When ordered Ta0.5Nb0.5P [Pmm2] (biaxially strained by -1% in the (001) plane) is calculated with PBEsol, the longest distance from P to its first shell of neighbours is 2.511 Å and the strain normal to the (001) plane is 0.974 %.

We ran PBE on L10 PtZn [P4/mmm] (-1% biaxial strain in the (001) plane) and found that its lowest optical phonon at the zone centre (negative if imaginary) is 145.2 cm⁻¹.

We ran PBE on TiVSi4 [Amm2] and found that its calculated band gap is 0.0 eV.

We ran PBEsol on B3P2As [P3m1] and found that its static permittivity is 10.